First-principles data

Formula	Space group	System	Method	Remark	Result
amorphous SiO<sub>2</sub> with 4.1 Si-CH<sub>3</sub> groups/nm²	-	N atom (in a molecule with no bond to the surface; bonded to 2 C and Hf; one of 4 alike) of intact adsorbed Hf(NEtMe)4, coverage 0.69 per nm²	PBEsol ΔSCF on r2SCAN+rVV10 geometries	its lab check passed, but had no case like this; one small patch, and a learned potential made the glass	N 1s XPS binding energy referred to the vacuum level of the surface before adsorption and calibrated to a single measured peak 402.23 eV
ligand redistribution TiF<sub>4</sub>(g) + SiH<sub>2</sub>I<sub>2</sub>(g) → TiF<sub>3</sub>I(g) + SiH<sub>2</sub>FI(g)	-	-	PBE0-D3(BJ)//ωB97X-D3(BJ)	not checked against measurements	singlet TS enthalpy relative to isolated reactants (T = 298 K) 64.5 kJ mol⁻¹
amorphous ternary oxide containing indium and zinc in a mole ratio of 1 to 1	-	Zn atom (bonded to 4 O; to 5 O without the defect; 2.38 Å from the defect) at interstitial H (charge +1; as a hydroxyl; nearest metals Zn at 2.4 Å, In at 2.5 Å, Zn at 2.6 Å, In at 2.7 Å and Zn at 2.7 Å)	LAK on r2SCAN geometries	such values missed their lab check; a learned potential made the glass; includes a lasting rearrangement of the glass	QCC C_Q for Zn-67 12.2 MHz
reaction of F⁻ with the SiGe oxide cluster model Ge(OH)<sub>3</sub>-OSi(OH)<sub>3</sub> that breaks the Ge–O bond in aqueous solution	-	3 further explicit waters, etchant at 1 mol/L, associative path	ωB97M-V/C-PCM//B3LYP-D4	this method missed its lab check	ΔG of the reactant complex vs. separated reactants (25 °C) -12.6 kJ mol⁻¹; activation free energy from the separated reactants to the first transition state (Ge–F bond formation) at 25 °C -6.9 kJ mol⁻¹; free energy of the adduct intermediate relative to the isolated reactants at 25 °C -27.8 kJ mol⁻¹; G(TS2) − G(separated reactants) for the Ge–O bond-breaking step at 25 °C 37.7 kJ mol⁻¹; Gibbs free energy change from the separated reactants to the product complex at 25 °C -11.7 kJ mol⁻¹
amorphous ternary oxide containing indium and gallium in a mole ratio of 3 to 1	-	O atom (bonded to 1 In and 2 Ga; 3.73 Å from the defect) at interstitial H (charge -1; as a hydroxyl; nearest metals In at 2.6 Å, In at 2.6 Å, In at 2.7 Å, Ga at 2.8 Å and Ga at 2.9 Å)	LAK on r2SCAN geometries	such values missed their lab check; a learned potential made the glass; it may ionize in a larger cell; metals trap two of the electrons, and in HSE06 such forms are almost never as stable as charge +1	nuclear quadrupole coupling constant C_Q of ¹⁷O 5.64 MHz
O diffusion in θ-CuAl<sub>2</sub> toward the Al-terminated (001) surface	-	the most weakly bound atom of an adsorbed layer of 5.5 O atoms/nm² (4 per cell), with the others left on the surface, from its most stable site up to 2.15 Å deep to that on the surface	BEEF-vdW + harmonic transition-state theory on rescaled rev-vdW-DF2 geometries and vibrations	not checked against measurements	decadic logarithm of the 200 °C rate coefficient in s⁻¹ 4.1; decadic logarithm of the 300 °C rate coefficient in s⁻¹ 5.7; decadic logarithm of the 400 °C rate coefficient in s⁻¹ 6.8
monoclinic HfO2	P21/c	Hg on Hf's site, net spin 1 μB at charge +1 and 0 μB at charge 0	HISS	such values missed their lab check	PL FWHM (0 K, electron capture, initial charge +1) 0.47 eV
gaseous In(NH2)	-	name: amidoindium	ωB97M-V//ωB97X-D3(BJ)	-	N(2p) character of the hole left by vertical ionisation 91 %; In(5p) character of the hole left by vertical ionisation 7 %; root-mean-square (RMS) radius of the orbital from which the electron is removed in vertical ionization 1.2 Å